Calculated properties

Crystal  Space group  Case  Functional  Remark  Result
CSi  F-43m  substitutional Fe on the Si site at the C-core 90° Shockley partial, Burgers vector 1/6⟨112⟩, line along ⟨110⟩, glide plane (111), core structure: glide set, with the double-period reconstruction, one defect per 12.3 Å of line  dielectric-dependent r2SCAN hybrid on r2SCAN geometries  the same calculation in r2SCAN missed its lab check in Si  binding energy to the dislocation (positive if they attract, Fermi level at mid-gap, charge 0 at the core and -1 in the bulk) 1.20 eV
a free-standing (001) film of 6 cation layers cut from antipolar orthorhombic (Pbca) Hf0.5Zr0.5O2  -  indexed on a 10.0 × 5.2 × 5.1 Å cell, Hf and Zr in alternate planes, bare, doped with 1 Ti for Hf per 53 Å² cell, dopants in the second cation layer  one-shot HSE06 on r2SCAN+rVV10 orbitals and geometries  the same calculation in r2SCAN+rVV10 missed its lab check; includes a lasting rearrangement of the host  segregation energy from the film's middle (negative if favorable) -0.250 eV per Ti
INT3 of HF2⁻ attack on the In-O bond of the InF2(H2O)-OIn(OH)2(H2O) cluster model of In2O3 in aqueous solution  -  3 further explicit waters, etchant at 1 mol/L, a path on which the metal first binds the new group; at this point: with the bond whole and a new group other than water on the metal  B3LYP-D4/C-PCM  -  In-O distance (bond to the leaving group) 2.385 Å
N on O's site near the interface of amorphous SiO2 on amorphous InGaZnO4 (model 2)  -  1.5 Å into the amorphous InGaZnO4 from interface 1  TASK  one site in one model; the glass itself may hold the carrier; the defect moves or rebonds away from this site; an unsure charge correction; the same calculation in HSE06 missed its lab check  transition level above valence band of amorphous InGaZnO4 (+4/0) 0.94 eV